DFT results

Crystal & Case & Theory & Remark & EB(Y 3d5/2) (adsorbate-free surface E_vac = 0, calibrated to one experimental line) [eV] \\
\hline
bare (111) slab of bixbyite-phase Y2O3 & surface Y atom (bonded to 5 O, and to Cl of the adsorbate; 1.1 Å below the adsorbate-free surface's top heavy atom; Y-O 2.17 to 2.31 Å, Y-adsorbate Cl 2.74 Å; one of 4 alike) beside reacted HfCl4 (split into Cl3Hf (on O and Y) and Cl (on Y)), at a coverage of 0.52/nm² & r²SCAN ΔSCF on r²SCAN+rVV10 geometries & its lab check passed, but had no case like this; its calibration, in a metal, may not carry over; other products may be lower; less sure for a transition metal in a compound & 160.89 \\
α-cristobalite SiO2(101) slab with single (Q3) silanols at a coverage of 4.9 nm⁻² & Y atom (in C10H10O3Y; bonded to 8 C, and to 2 O of the surface) of the adsorbed product of the step O-Y(C5H5)2* + O3 → O-Y(C5H5)(C5H5O3)* (earlier: YCp3 binds at O-H and loses Cp as CpH), at a coverage of 0.61/nm² & r²SCAN ΔSCF on r²SCAN+rVV10 geometries & its lab check passed, but had no case like this; its calibration, in a metal, may not carry over; the product may have lower forms; less sure for a transition metal in a compound & 162.49 \\